Simulation summary

DFT (PBEsol) gives ordered V₃Sn₀.₅Ge₀.₅ in Pm3̄, #200 a density of electronic states g(E) within roughly 0.2 eV on either side of the Fermi level of 1.488 states/eV per atom, an arithmetic mean of the Voigt and Reuss shear moduli of 47.91 GPa, a VRH-averaged elastic modulus E of 132.4 GPa, a single-crystal elastic constant C11 of 266.8 GPa, a single-crystal elastic constant C12 of 146.8 GPa and a single-crystal elastic constant C44 of 41.21 GPa.
hybrid DFT (HSE06) predicts that CoPd₄Zn in P4/mmm, #123 (at 6 GPa) has a density of electronic states g(E) within roughly 0.2 eV on either side of the Fermi level of 0.283 states/eV per atom, a spin polarization near the Fermi level of -27.81 % and a highest spin magnetic moment among all atomic sites of 2.445 μB.